First-principles data

| Formula | Symmetry | Functional | Real part of the relative permittivity at 633 nm | Imaginary part of the dielectric function at 633 nm |
|---|---|---|---|---|
| Pt$_3$IrTe$_8$ | C2/m | r2SCAN+rVV10 | 0.82 | 25 |
| Sc$_3$HfRh$_4$ | R-3m | r2SCAN | -3.8 | 11 |
| CaNi5Si2 | Immm | r2SCAN | -8.3 | 18 |
| Mg$_5$Ag$_6$Ga | Immm | r2SCAN | -12 | 22 |
| CuAg$_2$Ga$_8$ | Immm | r2SCAN | -31 | 29 |
| HfNb$_3$C$_2$As$_2$ | P3m1 | r2SCAN | -0.33 | 23 |
| Mg2Ge | P4/nmm | r2SCAN | 30 | 21 |
| BaYMn2O5 | P4/mmm | r2SCAN+U | 3.1 | 0.16 |
| SrRhIr | Imma | r2SCAN | -16 | 25 |
| CuTeSe2 | Cm | r2SCAN+rVV10 | 5.4 | 13 |
| CuGa$_2$Se$_4$ | P-42m | r2SCAN | 4.8 | 1.5 |
| Ag$_8$BiSe$_6$ | R-3 | r2SCAN | 15 | 6.2 |
| Y$_2$Au$_4$Zn$_3$In | P-4m2 | r2SCAN | -12 | 7.6 |
| TaPtZn | P-62m | r2SCAN | 8.8 | 26 |
| SrCu$_4$F$_{12}$ | Im-3 | r2SCAN | 1.9 | 1.8 |
| La$_3$Ag$_9$Zn$_2$ | Immm | r2SCAN | -11 | 15 |
| RhInSn | I4/mmm | r2SCAN | 0.80 | 14 |
| RhZn$_2$ | I4$_1$/amd | r2SCAN | -3.7 | 14 |
| Mg$_3$Au$_3$Ga$_2$ | C2/m | r2SCAN | -26 | 19 |
| Ni$_5$SnS$_2$ | I4/mmm | r2SCAN+rVV10 | -5.6 | 21 |
| TmNi2B2C | I4/mmm | r2SCAN | 1.3 | 18 |
| IrInGa | Pnma | r2SCAN | 0.39 | 17 |
| Sc3Au4In | P4/mmm | r2SCAN | -2.3 | 11 |
| La$_2$TaNbN$_5$ | Cmc2$_1$ | r2SCAN | 7.8 | 1.8 |
| Sn$_3$Sb$_2$As | I4/mmm | r2SCAN+rVV10 | -34 | 31 |
| ordered AgTe$_{0.5}$Se$_{0.25}$S$_{1.25}$ | Amm2 | r2SCAN+rVV10 | 6.7 | 9.8 |
| TiNb$_5$Rh$_6$ | Immm | r2SCAN | -0.98 | 28 |
| Li4Nd3Ge4 | Immm | r2SCAN | 6.3 | 16 |
| LaMgIrSi$_2$ | I-4m2 | r2SCAN | 5.3 | 16 |
| Zr2Rh2Cu2InAl | P-4m2 | r2SCAN | 7.8 | 11 |
| Zr$_6$AuSb$_2$ | P-62m | r2SCAN | 2.5 | 21 |
| Y5MgSe6 | C2/m | r2SCAN | -5.0 | 2.9 |